Within HSE12, tetragonal LuSb2O4Cl [P4/mmm, tetragonal] is found to have a calculated band gap of 2.00 eV.
orthorhombic BaPbBi2 [Cmcm, orthorhombic] (constrained to the BaSnBi2 lattice) was studied in r²SCAN (remark: doubtful), where its mean density of states in a window of roughly ±0.2 eV centred on E_F equals 0.395 states/eV per atom.
Pd3Se4 [C2/m] was studied in r²SCAN, where its E_form equals -0.32 eV per atom.
orthorhombic Ti5VAg8 [Cmmm, orthorhombic] (+2.4% (001) biaxial strain) was studied in GGA-PBEsol (remark: not the ground state), where its magnetic moment equals 0.15 μB/atom.
Within vdW-DF-C09, 1T-TaSe2 [P-3m1, trigonal] is found to have a mean density of states in a window of roughly ±0.2 eV centred on E_F of 0.505 states/eV per atom and a ⟨v_F⟩ of 5.387 10⁵ m/s.
Within HSE, α-YSF [P4/nmm, tetragonal] is found to have an incompressibility of 112 GPa.
Within r²SCAN+rVV10, monoclinic ordered GeSe0.25Te0.75 [Pm, monoclinic] (+0.8% [100] uniaxial strain) is found to have an a-axis length of 4.348 Å, a lattice parameter b of 4.104 Å, a lattice parameter c of 12.00 Å, a density of 5.837 g cm⁻³, a mean NN distance of 2.710 Å and a minimum distance from Te to its nearest neighbors of 2.759 Å.
monoclinic Hf4N3 [C2/m, monoclinic] (-1% (001) biaxial strain) was studied in SG4, where its mean density of states in a window of roughly ±0.2 eV centred on E_F equals 0.325 states/eV per atom, its E_strained − E_unstrained equals 3.675 meV atom⁻¹ and its mean in-plane stress (negative in compression) equals -4.593 GPa.
tetragonal Ta4V5 [I4/mmm, tetragonal] was studied in LDA (remark: doubtful: it includes the strain energy of another functional's geometry), where its E_form equals 0.06 eV per atom.
cubic CuAl2O4 [Fd-3m, cubic] was studied in r²SCAN (remark: doubtful: the cells may be in different spin or electronic states, so their differences needn't come from the stated change), where its mean density of states in a window of roughly ±0.4 eV centred on E_F equals 0.425 states/eV per atom, its DOS spin polarization near E_F equals -96.75 % and its largest atomic spin magnetic moment equals 0.668 Bohr magnetons.
TiCu5As [P4/mmm] was studied in GGA-PBEsol, where its volume equals 13.7 Å³ per atom.
Within r²SCAN, tetragonal Y5NiSe4 [I4/m, tetragonal] (+2.4% (001) biaxial strain) is found to have a mean density of states in a window of roughly ±0.2 eV centred on E_F of 0.720 states/eV per atom, an E_strained − E_unstrained of 12.91 meV atom⁻¹ and a mean in-plane stress (negative in compression) of 3.265 GPa.
Within LDA, RhPt2Cu4Ni [I4/mmm] (-1% biaxial strain in the (001) plane) is found to have a calculated band gap of 0.00 eV.
Within revTPSS, ScSb [P63/mmc] is found to have a calculated band gap of 0.00 eV.
Within r²SCAN, C5H4N2O3S2 [P-1] is found to have a m_h* (harmonic average over directions) of 1.849 mₑ.
Within GGA-PBEsol, wolframite-type NiWO4 (-2% (010) biaxial strain) (remark: doubtful: the gap is so narrow that the bands may be inverted) is found to have a m_h* (harmonic average over directions) of 0.977 mₑ.